Calculated properties

| Compound | Case | Theory | Remark | O 1s binding energy (referenced to the vacuum level of the adsorbate-free surface, calibrated to one measured line) [eV] | XPS chemical shift of O 1s from the substrate component [eV] |
|---|---|---|---|---|---|
| SiO2(101) (α-cristobalite, 4.9 Si–CH3 nm⁻²) | O atom (in O3; bonded to 2 O) of reacted O3 (turned into CH3O3 (with CH3 from the slab, on Si)), coverage 0.61 × 10¹⁴ cm⁻² | PBEsol ΔSCF on r2SCAN+rVV10 geometries | its lab check passed, but had no case like this; other products may be lower; less sure, as electrons probably drifted into a level that the hole pulls down | 539.99 | 3.19 |
| pristine α-Al2O3(0001) | surface O atom (bonded to 5 Al; 2.2 Å below the adsorbate-free surface's top heavy atom) beside reacted ZnMe2 (split into CH3Zn (on O) and CH3 (on Al)), coverage 0.73 × 10¹⁴ cm⁻² | PBEsol ΔSCF on r2SCAN+rVV10 geometries | its lab check passed, but had no case like this; other products may be lower | 535.78 | 0.32 |
| clean m-HfO2(-111) | surface O atom (bonded to 2 Hf, and to C of the adsorbate; level with the adsorbate-free surface's top heavy atom) beside intact adsorbed Mo(CO)6, coverage 0.76 × 10¹⁴ cm⁻² | HSE06 ΔSCF on r2SCAN+rVV10 geometries | its lab check passed, but had no case like this | 536.61 | 1.13 |